Computed values

* interstitial H at the interfaces of SiO2 on both polar surfaces of GaN, 1.6 Å into the amorphous SiO2 from interface 1, the Ga face, (0001), of GaN against SiO2, bonded to 1 O at charge +1, bonded to 1 Ga at charge -1: TASK (remark: one site in one model; the same calculation in HSE06 missed its lab check) transition level above valence band of GaN (+1/-1) 1.77 eV
* an O vacancy near the interface of HfO2 on GaN(0001), 3.3 Å into the amorphous HfO2 from interface 1, the Ga face, (0001), of GaN against HfO2, at a site bonded to 4 Hf: TASK (remark: one site in one model; one charge is only metastable; the glass itself may hold the carrier; not converged with the cell's size; the same calculation in HSE06 missed its lab check) transition level above valence band of GaN (0/-1) 3.77 eV
* Ga dangling bond (backed by three N) with added SH near the interface of Al2SiO5 on GaN(0001), 0.8 Å into the GaN from interface 1, the Ga face, (0001), of GaN against Al2SiO5: TASK (remark: one site in one model; a lower structure may be missing; the passivant also bonds to other atoms; a nearby site is lower; a lower state of another sort isn't counted; includes a wider rearrangement of the stack; its depth differs with its charge; the same calculation in HSE06 missed its lab check) transition level above valence band of GaN (+2/0) 1.02 eV
* Sb_Si substituent at a Si dangling-bond site with three N back-bonds near the Si3N4/polar-GaN interfaces, 5.1 Å into the amorphous Si3N4 from interface 2, the N face, (000-1), of GaN against Si3N4: r²SCAN (remark: one site in one model; one charge is only metastable; the glass itself may hold the carrier; the carrier is trapped on other atoms nearby; the same calculation in HSE06 missed its lab check) transition level above valence band of GaN (+1/0) 0.47 eV
* Ga vacancy with added H near the interface of Al2O3 on GaN(0001), 0.8 Å into the GaN from interface 1, the Ga face, (0001), of GaN against Al2O3: TASK (remark: one site in one model; includes a wider rearrangement of the stack; the same calculation in HSE06 missed its lab check) transition level above valence band of GaN (+4/+3) 0.39 eV, transition level above valence band of GaN (+3/+2) 0.79 eV, transition level above valence band of GaN (+2/-1) 0.84 eV
* an Al vacancy near the interface of pseudomorphic Al0.5Ga0.5N on GaN(0001), 6.0 Å into the Al0.5Ga0.5N from interface 2, the N face, (000-1), of GaN against Al0.5Ga0.5N, at a site bonded to 4 N: HSE06 (remark: one site in one model; the defect moves or rebonds away from this site; not converged with the cell's size; this method missed its lab check) transition level above valence band of GaN (+3/0) 0.68 eV, transition level below conduction band of GaN (+3/0) 2.53 eV, transition level above valence band of Al0.5Ga0.5N (+3/0) 1.14 eV, transition level below conduction band of Al0.5Ga0.5N (+3/0) 3.00 eV